Calculated properties

With r2SCAN, we obtain for orthorhombic MnLuPO (space group #26) a net magnetization of 0.00 μB per atom.
With r2SCAN, we obtain for hexagonal Ga3AgTi5 (space group #193) a net magnetization of 0.16 μB per atom.
With r2SCAN, we obtain for orthorhombic RhRuV2 (space group #38) a net magnetization of 0.05 μB per atom.
With r2SCAN, we obtain for trigonal ZnCeLiAs2 (space group #156) a net magnetization of 0.00 μB per atom.
Calculations on orthorhombic CoSi (space group #62) with r2SCAN yield a net magnetization of 0.00 μB per atom.
With r2SCAN+U, we obtain for tetragonal MoMnSr2O6 (space group #87) a net magnetization of 0.00 μB per atom.
Calculations on triclinic CuCaP2O7 (space group #2) with r2SCAN+U yield a net magnetization of 0.00 μB per atom.
With r2SCAN, we obtain for monoclinic Cu2Rb6O5 (space group #8) a net magnetization of 0.15 μB per atom.
With r2SCAN+U+rVV10, we obtain for trigonal TiCl3 (space group #144) a net magnetization of 0.00 μB per atom.
With r2SCAN, we obtain for hexagonal Au2Pd6V (space group #189) a net magnetization of 0.00 μB per atom.
With r2SCAN, we obtain for orthorhombic GaPt14Fe (space group #38) a net magnetization of 0.00 μB per atom.
With r2SCAN+U, we obtain for triclinic Sn2FeMgO6 (space group #1) a net magnetization of 0.00 μB per atom.
With r2SCAN, we obtain for LaNi2Pt3 (space group P6/mmm) a net magnetization of 0.00 μB per atom.
With r2SCAN, we obtain for hexagonal Sn3GaSc5 (space group #193) a net magnetization of 0.00 μB per atom.
With r2SCAN, we obtain for MoCoZn (space group I4mm) a net magnetization of 0.00 μB per atom.
Calculations on rhombohedral Rh5Ba6O15 (space group #155) with r2SCAN yield a net magnetization of 0.00 μB per atom.
With r2SCAN+U, we obtain for rhombohedral HfMnO3 (space group #148) a net magnetization of 0.00 μB per atom.
Calculations on monoclinic NpNaK2F6 (space group #14) with r2SCAN yield a net magnetization of 0.40 μB per atom.
With r2SCAN+U+rVV10, we obtain for monoclinic MoSeCl3 (space group #15) a net magnetization of 0.00 μB per atom.
Calculations on hexagonal KCu7CdO8Se2Cl9 (space group #194) with r2SCAN+U yield a net magnetization of 0.00 μB per atom.
Calculations on tetragonal CoFeZrSc (space group #99) with r2SCAN yield a net magnetization of 0.01 μB per atom.
With r2SCAN, we obtain for monoclinic Cr3Ti2Si4 (space group #14) a net magnetization of 0.00 μB per atom.
With r2SCAN, we obtain for orthorhombic Co3Cr3B8 (space group #25) a net magnetization of 0.03 μB per atom.
With r2SCAN, we obtain for orthorhombic Sn3Sc7N2 (space group #65) a net magnetization of 0.07 μB per atom.